CuZn3Ga (space group Cmcm, No. 63) | r²SCAN | atomic volume: 14.3 Å3/atom
Pd2TeSeO6 (space group Cm, No. 8) | rVV10 (remark: doubtful) | average electron effective mass: 1.02 m₀
TaW3N4 (space group Pmm2), Mo substituting for W (site 2 of 3), 1 in 12 | GGA-PBEsol | density of states N(E) averaged over approximately E_F ± 0.4 eV: 0.438 states/eV per atom
La2Pt2Si3Ge (space group Amm2) | rev-vdW-DF2 (remark: doubtful: it includes the strain energy of another functional's geometry) | ΔE_f: -1.04 eV/atom
NiAu4Cu3 (space group Pmmm), neutral Cu-on-Ni antisite, 32-atom cell | LDA | density of states N(E) averaged over approximately E_F ± 0.4 eV: 0.428 states/eV per atom
Ca3Mg3In8 (space group C2/m, No. 12), neutral antisite Mg on the Ca sublattice (17-fold site), 28-atom supercell, referenced to the pure elements | r²SCAN | energy of formation: 1.78 eV
Zr2Zn2GaAl (space group P-6m2, No. 187), (11-20) face, 6.4 Å thin film | r²SCAN | surface formation energy: 1.80 J m-2
Ti5NiSb3 (space group P63/mcm, No. 193) | HSE | density of states N(E) averaged over approximately E_F ± 0.4 eV: 0.452 states/eV per atom
HfTa2NbN4 (space group P3m1, No. 156), (11-20) face, 4.5 Å thin film | HSE (remark: doubtful: it includes the strain energy of another functional's geometry) | surface formation energy: 2.64 J m-2
Sc3CAs (space group Cmcm, No. 63) | GGA-PBEsol | ΔE_f: -0.93 eV/atom
Ag2WSe4, 2D sheet | BEEF-vdW | CBM depth below vacuum: 4.19 eV
BaTiO3 (space group Amm2, No. 38) | mBEEF | theoretical max. energy gap near E_F: 2.793 eV | theoretical highest occupied to lowest unoccupied eigenvalue gap: 2.793 eV [experiment: BaTiO3 (P4mm): band gap 3.1 eV (single crystal)]